Ge2O6Zr (Pbcn) was studied in DFT-r2SCAN, where its volume equals 10 A^3/atom. GaBP2 (I-42d) was studied in DD-r2SCANH with spin-orbit coupling, where its calculated Eg equals 1.6 eV. Within DFT-HSE06, KY4Cu3W8O32 (C2) is found to have a calculated band gap with SOC of 2.53 eV, a mass density of 6.93 g/cm^3 and a formation energy ΔEcp relative to the most competing phases of 59 meV per atom. B_i in N8SiTi7 (Fm-3m) was studied in DFT-r2SCAN (remark: with the framework broken), where its binding energy Eb of one inserted B atom equals -2.92 eV. Within DFT-r2SCAN, sulvanite Cu3S4V (P-43m) is found to have a mass density of 3.95 g/cm^3, a formation energy ΔEcp relative to the most competing phases of -122 meV per atom and a cohesive energy of the solid of 4.24 eV per atom. In experiments on it, the density is 4 g/cm³ (sulvanite, specific gravity, natural mineral). Within DFT-r2SCAN, Ge2Hf5Si2(010) surface (Pnma) (remark: on (010), with the saddle 0.90 eV below the gas) is found to have a r²SCAN barrier height Eb for dissociative chemisorption of gaseous H2O of 0.00 eV. O40Pb25Ti7 (P1) (spin-unpolarized) was studied in r2SCANh, where its formation enthalpy equals -1.8 eV per atom. Within r2SCAN+U, NiO6Pt3 (Cmmm) is found to have a formation enthalpy of -0.8 eV per atom. Within r2SCAN+rVV10, AsKLi2Se4 (I-42m) is found to have a magnetic moment of 0.0 μB/atom. Within DFT-r2SCAN, Ga2HfPd(112) surface (Pnma) is found to have a workfunction of 4.5 eV. Br2OY2 (C2/m) was studied in r2SCAN+rVV10, where its sliding energy barrier equals 1.20 meV/Å² and its interlayer sliding barrier (at the harder gap if there are two) equals 1.20 meV/Å². Within DFT-HSE06, BiLiSr (Pnma) is found to have a calculated Eg of 1.1 eV. Within DFT-r2SCAN, Hf15O32Tc (P1) (remark: the magnetic order is undecided) is found to have a magnetic moment of 0.1 μB/atom. The (100) surface of HgPdP2O7 (C2/c) was studied in DFT-r2SCAN (remark: may be polar), where its surface energy σ equals 1.2 J m⁻². CsP3Zn4 (P4/mmm) was studied in DFT-r2SCAN, where its mass density equals 4.72 g/cm^3, its formation energy ΔEcp relative to the most competing phases equals -45 meV per atom and its cohesive energy of the solid equals 2.51 eV per atom. Within DFT-r2SCAN, I4NbORb(20-1) surface (C2) is found to have a surface energy σ of 0.1 J m⁻². Ge3O8Zn2 (P4_332) was studied in the study of doping limits (r2SCAN, against HSE06's band edges), where its n-type pinning energy below the CBM equals -0.18 eV and its lowest Fermi level attainable by p-type doping, referenced to the VBM equals 2.30 eV. Within DFT-r2SCAN, Mn6Si6Zr (P6/mmm) is found to have a highest magnetic moment on any atom of 2.22 μB, a magnetic polarization J of 0.00 T, an absolute value of the spin polarization at EF of 0.00 % and an E(lowest non-FM order) − E(FM) of -21 meV per magnetic atom. Within HSE06, as a correction to r2SCAN+rVV10, the (10-14) surface of ScAl(BO3)2 (R-3) (against: CdTe) is found to have an IP_HSE06 of 8.69 eV and an electron affinity (EA) from the HSE06 hybrid functional of 2.21 eV. The (11-20) surface of Ti3NbAl2 (P-3m1) was studied in RPBE, where its Ead of N using RPBE equals -2.37 eV. Within derived from a search for surface states (r2SCAN+rVV10), orthorhombic GeMgN2 (remark: may differ on a face or cut of like energy) is found to have a surface-to-bulk band gap ratio (semilocal DFT) of 82 %. Within DFT-r2SCAN, Pr6GeN4 (Cmcm) is found to have an incompressibility of 98 GPa. Within r2SCAN+rVV10, NiSr4Zn3 (Pmm2) is found to have an incompressibility of 29 GPa. Within r2SCAN+rVV10, the (311) facet of altaite (PbTe) is found to have a surface energy σ of 0.5 J m⁻². ordered GeTe0.5Se0.5(10-14) surface (R-3m) was studied in the study of adsorption in HSE06 (starting from r2SCAN+rVV10's structures), where its Ead of S using HSE06 equals 0.47 eV. Hf2CoCuGe2 (P3m1) was studied in DFT-r2SCAN, where its incompressibility equals 155 GPa. AuIn3La2 (Pmm2) was studied in r2SCAN+rVV10, where its incompressibility equals 65 GPa. Within r2SCAN+rVV10, Ag3LaSn2 (P6/mmm) is found to have a magnetic moment of 0.0 μB/atom. Within r2SCAN+rVV10, the (210) surface of Ce3TlO (Pm-3m) is found to have a workfunction of 3.0 eV. BaGeTeO6 (P-6c2) was studied in DFT-r2SCAN, where its formation enthalpy equals -2.0 eV per atom. Within DFT-r2SCAN, Y4N2Te2S (C2/m) is found to have a volume of 24 A^3/atom. Within DFT-r2SCAN, Co2GaZr2 (P4/mbm) is found to have a highest magnetic moment on any atom of 1.27 μB, a magnetic polarization J of 0.00 T, an absolute value of the spin polarization at EF of 0.00 % and an E(lowest non-FM order) − E(FM) of -29 meV per magnetic atom.